We ran r²SCAN-D4//ωB97X-D3(BJ) on the gas-phase insertion pathway from SiH(CH3)3 + SiHCl to CH3SiH(CH3)SiHClCH3 (remark: the same calculation in ωB97M-V missed its lab check on activation energies) and found that its 298 K activation enthalpy for the singlet channel measured from the separated-reactant asymptote is 41.7 kJ/mol.